Simulation summary

## AlN(10-10), with one OH on each top Al and one H on each top N, etch step *Al + *OH + HF(g) + H2O(g) → *Al-F + H2O(g) + H2O(g) (HF turning OH into H2O, with H2O as the proton's relay), 0.93 nm² cell
HSE06-D3(BJ)//r²SCAN+rVV10 results
remark: the surface is metastable, as it has a lower form
calculated band gap of the thin slab before the reaction step, including surface states: 5.85 eV
energy of the highest occupied state of the initial slab, referenced to vacuum: -7.55 eV
E_LUMO − E_vac of the slab before reaction: -1.69 eV
calculated electronic gap of the thin slab model at the TS geometry, counting surface states: 5.80 eV
calculated E_LUMO − E_HOMO of the reacted thin slab (surface states counted, any gas product removed): 5.87 eV
E_HOMO − E_vac of the slab (after the step, any gaseous product desorbed): -7.78 eV

## (0001) face of beta-Si3N4 carrying 6.0 NH2 and 6.0 NH groups per square nanometer, etch step (*N)2(*NH)SiF + HF(g) + MeOH(g) → (*N)2SiF2···*NH2 + CH3OH(g) (HF adding across the Si-N back bond (to *NH), with MeOH as the proton's relay), supercell cross-section 1.50 nm²
r²SCAN+rVV10 results
calculated band gap of the thin slab before the reaction step, including surface states: 3.86 eV
calculated E_LUMO − E_HOMO of the reacted thin slab (surface states counted, any gas product removed): 3.79 eV

## hydroxylated monoclinic HfO2(-111), with 2.3 terminal OH and 2.3 bridging OH per nm², reaction O-H* + O-SiH3* → (O)2SiH2* + H2 (later ligand exchange; following O-H* + SiH3(NiPr2) → O-SiH3* + HNiPr2; the grafted Si is bonded to two O of the surface), 1.31 nm² cell
HSE06-D3(BJ)//r²SCAN+rVV10 results
remark: the saddle covers only a later part of the step
calculated E_gap (thin slab, incl. surface states, TS): 5.56 eV

## amorphous SiO2 with 4.1 F per nm², etch step (*O)SiF3 + HF(g) + H2O(g) → *OH + H2O(g) + SiF4(g) (HF breaking the last Si-O back bond, with H2O as the proton's relay; once the site has reacted with 2 HF), at the Si that starts bonded to F at 1.56, F at 1.57, F at 1.57 and O at 1.60 Å, whose 1.60 Å bond breaks, 1.45 nm² cell
HSE06-D3(BJ)//r²SCAN+rVV10 results
remark: one edge is a state of the slab's back; one patch of a glass that a learned potential made; one site of one small amorphous model; the saddle covers only part of the step; the saddle may be that of another motion; the surface is metastable, as it has a lower form
calculated electronic gap of the thin slab model at the TS geometry, counting surface states: 7.65 eV